compound & method & remark & result \\
\hline
amorphous Al$_{0.8}$P$_{0.2}$O$_{1.7}$/GaN & DFT-r2SCAN & a learned potential made the glass & density of the dielectric 2.44 g cm⁻³; insulator's high-frequency relative permittivity ε$_{∞}$ 2.30 \\
ZrSi$_{2}$ (021) [Cmcm]/BiS$_{2}$ (110) [C2/m] & r2SCAN+rVV10 & - & shortest nearest-neighbor distance across the interface 2.12 Å; interface dipole Δ 0.898 eV \\
Li (110) [Im$\bar{3}$m]/MgO (100) [Fm$\bar{3}$m] & r2SCAN+rVV10 & - & shortest nearest-neighbor distance across the interface 1.98 Å; interface dipole Δ 1.91 eV \\
Ta$_{2}$AlC (0001) [P6$_{3}$/mmc]/InSb (111)A [F$\bar{4}$3m] & r2SCAN+rVV10 & this method failed a lab check: work of separation & interface separation energy 3.05 J/m^2 \\